Computed values

Task: estimate the r²SCAN result for CuAlP4 [P41].
Answer: volumetric mass density 3.13 g/cm^3, energy above the lowest-energy combination of other phases 19 meV/atom and cohesive energy per atom 3.84 eV/atom

Task: estimate the r²SCAN result for tetragonal Ta-Co-Ir compound TaCo₂Ir [I4/mmm].
Answer: formation energy from the elements -0.29 eV/atom

Q: What does r²SCAN give for tetragonal Ti₄KAsO₂Te₂ [P4/mmm]?
A: The formation energy from the elements is -1.74 eV/atom.

Q: What does r²SCAN give for GaO [P63/mmc]?
A: The ε∞ (r2SCAN) is 5.02.

Task: estimate the r²SCAN result for BaCd3Al2Si2O10F2 [C2].
Answer: volume 13.3 Å^3/atom

Task: estimate the r²SCAN result for tetragonal Ta-Fe-Co-Pd compound Ta₂Fe₃Co₄Pd₉ [P4/mmm].
Answer: formation energy from the elements -0.14 eV/atom

Task: estimate the r²SCAN result for DyRuSi2 [Cmcm].
Answer: formation energy from the elements -0.87 eV/atom

Q: What does RPBE give for the (010) surface of Sr6Rh [Pnma]?
A: The adsorption energy of intact N₂ (RPBE) is -0.74 eV.

Task: estimate the r²SCAN result for hexagonal Hf-Mn-Sn compound HfMn₆Sn₆ [P6/mmm].
Answer: volumetric mass density 8.34 g/cm^3, energy above the lowest-energy combination of other phases 13 meV/atom, cohesive energy per atom 3.58 eV/atom and total density of states (TDOS) at EF 0.77 per eV per atom

Q: What does r²SCAN give for hexagonal manganese gold sulfide MnAuS₂(10-10) [P-6m2]?
A: The specific surface energy is 0.33 J/m².

Task: estimate the r²SCAN result for monoclinic Ti-Ag-Au compound TiAg₂Au(001) [P2/m].
Answer: specific surface energy 0.88 J/m²

Task: estimate the r²SCAN result for orthorhombic Ti₄GeSi₇(012) [I2₁2₁2₁].
Answer: specific surface energy 1.85 J/m²

Task: estimate the HSE06 result for orthorhombic silver indium telluride AgInTe₂ [Pna2₁].
Answer: calculated energy band gap 1.06 eV
Experimentally, AgInTe2 (I-42d) has a band gap of 0.99 eV (300 K, indirect, absorption).

Q: What does r²SCAN give for B19 IrW [Pmma]?
A: The volumetric mass density is 20.99 g/cm^3, the cohesive energy per atom is 7.85 eV/atom and the total density of states (TDOS) at EF is 0.593 per eV per atom.

Task: estimate the r²SCAN result for the (331) surface of LiZnN [F-43m] (remark: may be polar).
Answer: specific surface energy 1.17 J/m²

Q: What does r²SCAN give for hexagonal Hf-Co-Ga compound Hf₂Co₃Ga [P6₃/mmc]?
A: The K0 is 154 GPa.

Q: What does r²SCAN give for arsenopyrite-type RuSbS?
A: The volume is 18.5 Å^3/atom.

Q: What does r²SCAN give for hexagonal Sc₄CsAs₂Te₃ [P-6m2]?
A: The surface energy of the most stable facet and termination is 0.37 J/m².

Task: estimate the optB86b-vdW result for N2O [Pnma].
Answer: net spin moment 0.00 Bohr magnetons per atom

Task: estimate the r2SCAN+rVV10 result for trigonal Re-Pt compound RePt₂(01-11) [P-3m1].
Answer: work function φ 5.46 eV

Q: What does r²SCAN give for MgSc2HfSe6 [R3]?
A: The shear modulus G is 34 GPa and the Young modulus is 87 GPa.

Task: estimate the r²SCAN result for hexagonal hafnium tantalum aluminum carbide Hf₂TaAlC₂ [P6₃/mmc].
Answer: volume 14.5 Å^3/atom

Q: What does r²SCAN give for monoclinic cadmium zinc fluoride CdZnF₄ [C2/c]?
A: The formation energy from the elements is -2.53 eV/atom.

Q: What does r2SCAN+rVV10 give for wolframite-type MoMgO₄(110)?
A: The specific surface energy is 0.93 J/m².